DD-RSH-CAM run on Cs1 F1 I1 (space group I4/mmm, No. 139) finished: calculated band gap = 4.70 eV
HSE06 hybrid DFT run on palmierite-type strontium orthovanadate finished: calculated band gap = 5.28 eV; vs lab value: optical gap 3.85 eV (rhombohedral, fundamental absorption boundary, optical absorption)
DFT-LDA run on Cd1 Cu2 O8 V2 Zn1 (space group C2/m, No. 12) finished: enthalpy of formation = -1.83 eV/atom
HSEsol run on Al1 As2 In3 Sb2 (space group P3m1, No. 156), uniaxial strain ε = -2% along [0001] finished: volume per atom = 29.0 Å3/atom
DFT-LDA run on Cs1 O1 Rb1 (space group F4̄3m, No. 216) finished: hole effective mass mh* harmonically averaged over directions = 2.064 m₀, isotropic shear modulus μ (Hill approximation) = 8.53 GPa, E_Hill = 23.57 GPa, stiffness matrix element C11 = 76.56 GPa, stiffness matrix element C12 = 11.23 GPa
PBE0 run on In5PAsSb3 (space group Imm2) finished: calculated band gap = 0.75 eV
r2SCAN meta-GGA run on SnZn3Te4 (space group P-43m) finished: volume per atom = 32.6 Å3/atom
SevenNet-l3i5 (machine-learned potential) run on W2InGaO8 (space group Imm2) finished: volume per atom = 12.0 Å3/atom
MACE-MPA-0 (machine-learned potential) run on Ti4SbN2S (space group P-6m2) finished: lowest optical phonon frequency at Γ (imaginary shown as negative) = 93.58 1/cm
optPBE-vdW run on Ni2 P2 Ti1 (space group I4/mmm, No. 139) finished: calculated band gap = 0.00 eV
HSE06 hybrid DFT run on Rb2ScInI4Br2 (space group P-1) finished: calculated band gap = 2.90 eV
DFT-LDA run on Ag1 Ca1 Cl6 Na1 Pb1 (space group R3, No. 146) finished: calculated band gap = 3.30 eV